Sr₃FeRhO₆ (space group R3̄c), for T = 300 K / r²SCAN+U / median free path (heat carriers) 21 nm / median speed (heat carriers) 3.2 km/s / median lifetime (heat carriers) 6.1 ps
La3InCrS7 (space group P1), at 300 K / r²SCAN / median free path (heat carriers) 18 nm / median speed (heat carriers) 2.1 km/s / median lifetime (heat carriers) 8.7 ps
Y4N2S3 (space group C2/m), at 300 K / r²SCAN / median free path (heat carriers) 57 nm / median speed (heat carriers) 3.0 km/s / median lifetime (heat carriers) 18 ps
BiGaTeO6 (space group P312), at 600 K / r²SCAN / median free path (heat carriers) 8.9 nm / median speed (heat carriers) 2.4 km/s / median lifetime (heat carriers) 4.2 ps
BaIn2Si3O10 (space group P21/m), at 300 K / r²SCAN / median free path (heat carriers) 42 nm / median speed (heat carriers) 2.8 km/s / median lifetime (heat carriers) 13 ps
Cu3AsS4 (space group Pmn21), at 300 K / r²SCAN / median free path (heat carriers) 100 nm / median speed (heat carriers) 2.5 km/s / median lifetime (heat carriers) 32 ps
CaPdTe (space group P6₃/mmc), for T = 300 K / r²SCAN / median free path (heat carriers) 7.7 nm / median speed (heat carriers) 1.6 km/s / median lifetime (heat carriers) 4.3 ps
Sm₃(BO₃)S₃ (space group P1̄), for T = 300 K / r²SCAN / median free path (heat carriers) 45 nm / median speed (heat carriers) 2.7 km/s / median lifetime (heat carriers) 15 ps
V₈C₇ (space group P4₃32), for T = 300 K / r²SCAN / median free path (heat carriers) 170 nm / median speed (heat carriers) 5.2 km/s / median lifetime (heat carriers) 29 ps
CrN (chromium(III) nitride) (space group P6₃/mmc), for T = 300 K / r²SCAN / median free path (heat carriers) 160 nm / median speed (heat carriers) 5.0 km/s / median lifetime (heat carriers) 29 ps
SrTiGeO₅ (space group P2₁/c), for T = 600 K / r²SCAN / median free path (heat carriers) 4.7 nm / median speed (heat carriers) 2.9 km/s / median lifetime (heat carriers) 1.7 ps
ZnMnSi₂O₆ (space group C2/c), for T = 300 K / r²SCAN+U / median free path (heat carriers) 25 nm / median speed (heat carriers) 3.3 km/s / median lifetime (heat carriers) 6.5 ps
IrF₃ (iridium(III) fluoride) (space group Fd3̄m), for T = 300 K / r²SCAN / median free path (heat carriers) 19 nm / median speed (heat carriers) 2.0 km/s / median lifetime (heat carriers) 9.4 ps
cotunnite hafnium(IV) oxide (space group Pnma), for T = 300 K / r²SCAN / median free path (heat carriers) 11 nm / median speed (heat carriers) 2.6 km/s / median lifetime (heat carriers) 4.7 ps
BaBiO(BO₃) (space group C2/m), for T = 300 K / r²SCAN / median free path (heat carriers) 14 nm / median speed (heat carriers) 1.9 km/s / median lifetime (heat carriers) 6.2 ps
BaTa₂O₆ (barium metatantalate) (space group C2/m), for T = 600 K / r²SCAN / median free path (heat carriers) 7.2 nm / median speed (heat carriers) 2.4 km/s / median lifetime (heat carriers) 3.7 ps
Mn₄Ta₂O₉ (space group P3̄c1), for T = 600 K / r²SCAN+U / median free path (heat carriers) 14 nm / median speed (heat carriers) 2.7 km/s / median lifetime (heat carriers) 3.4 ps
Cs2SnGe3O9 (space group P63/m), at 300 K / r²SCAN / median free path (heat carriers) 24 nm / median speed (heat carriers) 2.4 km/s / median lifetime (heat carriers) 9.1 ps
KNbS₂ (space group P6₃/mmc), for T = 300 K / r²SCAN / median free path (heat carriers) 43 nm / median speed (heat carriers) 2.9 km/s / median lifetime (heat carriers) 14 ps
CuF₃ (copper trifluoride) (space group P6₃22), for T = 600 K / r²SCAN / median free path (heat carriers) 16 nm / median speed (heat carriers) 3.0 km/s / median lifetime (heat carriers) 4.9 ps
CuCo₃Sn₂S₈ (space group Imm2), for T = 600 K / r²SCAN / median free path (heat carriers) 52 nm / median speed (heat carriers) 3.0 km/s / median lifetime (heat carriers) 16 ps
GdB₃O₆ (gadolinium metaborate) (space group C2/c), for T = 300 K / r²SCAN / median free path (heat carriers) 4.6 nm / median speed (heat carriers) 3.3 km/s / median lifetime (heat carriers) 2.2 ps
LiNbO3-type zinc metatitanate, for T = 300 K / r²SCAN / median free path (heat carriers) 34 nm / median speed (heat carriers) 3.6 km/s / median lifetime (heat carriers) 8.5 ps
CaWO₄ (calcium wolframate) (space group P2/c), for T = 600 K / r²SCAN / median free path (heat carriers) 2.6 nm / median speed (heat carriers) 2.6 km/s / median lifetime (heat carriers) 1.2 ps
Y₂MnS₄ (space group Fd3̄m), for T = 600 K / r²SCAN / median free path (heat carriers) 60 nm / median speed (heat carriers) 2.6 km/s / median lifetime (heat carriers) 24 ps
Sr₃DyRhO₆ (space group R3̄c), for T = 300 K / r²SCAN / median free path (heat carriers) 28 nm / median speed (heat carriers) 2.9 km/s / median lifetime (heat carriers) 8.3 ps
InAsS₄ (space group I4̄), for T = 300 K / r²SCAN+rVV10 / median free path (heat carriers) 33 nm / median speed (heat carriers) 1.9 km/s / median lifetime (heat carriers) 15 ps
Au₂SnF₈ (space group P1̄), for T = 300 K / r²SCAN+rVV10 / median free path (heat carriers) 8.3 nm / median speed (heat carriers) 1.6 km/s / median lifetime (heat carriers) 4.9 ps
27R-carborundum, for T = 600 K / r²SCAN / median free path (heat carriers) 120 nm / median speed (heat carriers) 6.8 km/s / median lifetime (heat carriers) 16 ps
HgCd7Te8 (space group F-43m), at 300 K / r²SCAN+rVV10 / median free path (heat carriers) 35 nm / median speed (heat carriers) 1.3 km/s / median lifetime (heat carriers) 19 ps
Rb₂PtSe₂ (space group Immm), for T = 300 K / r²SCAN+rVV10 / median free path (heat carriers) 19 nm / median speed (heat carriers) 1.8 km/s / median lifetime (heat carriers) 9.4 ps
GaCrTeO₆ (space group P4₂nm), for T = 300 K / r²SCAN+U / median free path (heat carriers) 99 nm / median speed (heat carriers) 4.2 km/s / median lifetime (heat carriers) 19 ps